Within HSE06, Al(CO$_{3}$)(OH) [Cc, monoclinic] is found to have a formation energy from the elements of -1.93 eV/atom. Within r2SCAN, Ba$_{2}$La$_{2}$Mn$_{4}$O$_{11}$ [Cmmm, orthorhombic] is found to have a formation energy from the elements of -2.83 eV/atom. L12 LaPd$_{3}$ [Pm$\bar{3}$m, cubic] was studied in r2SCAN, where its formation energy from the elements equals -0.82 eV/atom. Within r²SCAN+D4, Hg$_{3}$Se$_{2}$F$_{2}$ [I2$_{1}$3, cubic] is found to have a formation energy from the elements of -0.91 eV/atom. Within r2SCAN, CaCoSi3 [I4mm] is found to have a formation energy from the elements of -0.42 eV/atom. Within r2SCAN, Hf$_{3}$Co$_{2}$Si$_{3}$ [Cmcm, orthorhombic] is found to have a formation energy from the elements of -0.82 eV/atom. K$_{3}$MnSbCO$_{3}$ [P2$_{1}$, monoclinic] was studied in r2SCAN, where its formation energy from the elements equals -1.41 eV/atom. Ta$_{3}$BN [Pnma, orthorhombic] was studied in r2SCAN, where its formation energy from the elements equals -0.94 eV/atom. Within r2SCAN, Mn$_{2}$GeSiTe$_{6}$ [R3, rhombohedral] is found to have a formation energy from the elements of -0.28 eV/atom. Within r²SCAN+U, Mn$_{4}$Fe$_{6}$O$_{12}$Se [I$\bar{4}$3m, cubic] is found to have a formation energy from the elements of -1.67 eV/atom. Within PBE, iodine [I4/mmm, tetragonal] is found to have a formation energy from the elements of 0.10 eV/atom. Within r2SCAN, TlYO$_{3}$ [R$\bar{3}$, rhombohedral] is found to have a formation energy from the elements of -2.27 eV/atom. Within PBE, AlZrF$_{7}$ [Imma, orthorhombic] is found to have a formation energy from the elements of -3.56 eV/atom. NbAuZn [P6$_{3}$/mmc, hexagonal] was studied in r2SCAN, where its formation energy from the elements equals -0.15 eV/atom. CsCoCl3 [P63/mmc] was studied in PBE, where its formation energy from the elements equals -1.23 eV/atom. Within HSE06, elpasolite Rb$_{2}$KScF$_{6}$ is found to have a formation energy from the elements of -3.44 eV/atom. Within PBE+D3, (SF3)(AsF6) [P63] is found to have a formation energy from the elements of -1.91 eV/atom. Within HSE06+D3, KSbS$_{2}$ [Pc, monoclinic] is found to have a formation energy from the elements of -0.79 eV/atom. Within PBE, CaLaAsTe [P21/m] is found to have a formation energy from the elements of -1.56 eV/atom. Ba$_{5}$Sc$_{4}$O$_{11}$ [I4/mmm, tetragonal] was studied in r2SCAN, where its formation energy from the elements equals -3.36 eV/atom. Within PBE, potassium chromium trifluoride [I4/mcm, tetragonal] is found to have a formation energy from the elements of -2.48 eV/atom. Within r²SCAN+U+rVV10, Ba$_{2}$MnSbO$_{6}$ [I4/mmm, tetragonal] is found to have a formation energy from the elements of -2.53 eV/atom. Sc$_{4}$Ir$_{7}$Si$_{6}$ [Im$\bar{3}$m, cubic] was studied in PBEsol, where its formation energy from the elements equals -1.10 eV/atom. Within r2SCAN, Zr$_{5}$Ge$_{3}$ [P6$_{3}$/mcm, hexagonal] (without spin polarization) is found to have a formation energy from the elements of -0.87 eV/atom.